Calculated properties

Compound & Space group & Functional & Formation energy [eV per atom] \\
\hline
CaSc2Si2 & P21/c & DFT (r2SCAN) & -0.69 \\
rhombohedral Al$_{2}$(CN$_{2}$)$_{3}$ & R-3c, #167 & DFT (r2SCAN) & -0.53 \\
orthorhombic Mn$_{3}$VO$_{4}$ & Cmmm, #65 & r2SCAN+U & -2.01 \\
monoclinic AgTiO$_{2}$ & P2/m, #10 & r2SCAN+U & -2.42 \\
orthorhombic Sc$_{2}$TiAl & Pbcm, #57 & DFT (r2SCAN) & -0.27 \\
CoNi3 & Pmma & DFT (r2SCAN) & 0.02 \\
rhombohedral CuTi$_{2}$MoO$_{6}$ & R3, #146 & r2SCAN+U & -2.49 \\
orthorhombic Cs$_{2}$Hg$_{2}$S$_{3}$ & Amm2, #38 & DFT (r2SCAN) & -0.80 \\